The lanthanum-tantalum pair (La_Hf–Ta_Hf) in ferroelectric orthorhombic hafnium dioxide (charge -3, spin 1/2, about C1 symmetry, nucleus: O with 1 Ta at 2.05 Å, 2 Hf at 2.07 Å and 1 La at 2.57 Å, 2.05 Å from the atom with the most spin) was studied in HSE06 hybrid DFT (remark: the electron may be partly the host's own; the sign means little, as η is near 1), where its oxygen-17 quadrupole coupling constant (QCC) equals -1.32 MHz and its η_EFG equals 0.91.